DFT results

Crystal & Space group & Case & Theory & Remark & Result \\
\hline
GaN & - & complex formed by substitutional Ca on the Ga site and substitutional Mg on the Ga site, charge -1, spin 1/2, about Cs symmetry, nucleus: Mg with 4 N at 2.01 to 2.09 Å, part of the defect, 2.09 Å from the atom with the most spin & DD-PBE0 on HSE06 geometries & - & e²qQ/h for ²⁵Mg 10.6 MHz; Voronoi spin population of the atom 0.000 electrons \\
MgO & Fm-3m & Ag on Mg's site, charge 0, spin 1/2, about D4h symmetry, nucleus: Mg with 6 O at 2.09 to 2.13 Å, 2.99 Å from the atom with the most spin, mean of 8 alike & DD-PBE0 on HSE06 geometries & - & e²qQ/h for ²⁵Mg 1.73 MHz; Voronoi spin population of the atom -0.002 electrons \\
beta-Si3N4 & #176 & complex formed by substitutional B on the Si site and substitutional Mg on the Si site, charge -2, spin 1/2, about Cs symmetry, nucleus: Mg with 4 N at 1.93 to 2.00 Å, part of the defect, 2.0 Å from the atom with the most spin & r2SCAN on HSE06 geometries & - & e²qQ/h for ²⁵Mg -6.03 MHz; Voronoi spin population of the atom -0.001 electrons \\
diamond (C) & - & Mg–vacancy pair, charge -1, spin 3/2, about C2h symmetry, nucleus: Mg with 6 C at 2.06 to 2.09 Å, part of the defect, 2.08 Å from the atom with the most spin & HSE06 & the ground state is unsure & e²qQ/h for ²⁵Mg 25.4 MHz; nuclear quadrupole coupling asymmetry η 0.49; Voronoi spin population of the atom 0.111 electrons; s-orbital spin population in the atom's PAW sphere -0.011 electrons; p-projected spin magnetization within the atom's PAW sphere 0.020 electrons; Nd↑ − Nd↓ in the atom's PAW sphere 0.049 electrons \\
α-Al2O3 & R-3c & Hf on Al's site next to Mg on Al's site, charge +1, spin 1/2, about C1 symmetry, nucleus: Mg with 6 O at 1.89 to 2.36 Å, part of the defect, 2.36 Å from the atom with the most spin & DD-PBE0 on HSE06 geometries & - & e²qQ/h for ²⁵Mg 11.0 MHz; Voronoi spin population of the atom 0.005 electrons \\
4H-SiC & P63mc & Mg on Si's site next to interstitial C, 4H polytype, charge -1, spin 1/2, on the quasi-cubic site of Si, about Cs symmetry, nucleus: Mg with 5 C at 2.05 to 2.22 Å, part of the defect, 2.22 Å from the atom with the most spin & r2SCAN on HSE06 geometries & - & e²qQ/h for ²⁵Mg 17.0 MHz; Voronoi spin population of the atom 0.000 electrons \\
AlN & - & complex formed by substitutional Mg on the Al site and a vacancy on the Al sublattice, charge 0, spin 1, about Cs symmetry, nucleus: Mg with 4 N at 2.01 to 2.06 Å, part of the defect, 3.11 Å from the atom with the most spin & DD-PBE0 on HSE06 geometries & the ground state is unsure; may be spin-contaminated & e²qQ/h for ²⁵Mg 5.64 MHz; Voronoi spin population of the atom -0.002 electrons \\
HfO2 & #29 & complex formed by substitutional C on the O site and substitutional Mg on the Hf site, charge +1, spin 1/2, on the O site with 3 Hf at a mean 2.10 Å, about C1 symmetry, nucleus: Mg with 6 O at 1.96 to 2.34 Å and 1 C at 2.22 Å, part of the defect, 2.22 Å from the atom with the most spin & DD-PBE0 on HSE06 geometries & the electron may be partly the host's own; the sign means little, as η is near 1 & e²qQ/h for ²⁵Mg -8.33 MHz \\